When MoTe2OF5 [P-1] is calculated with r²SCAN+rVV10, the net moment is 0.0 μB per atom.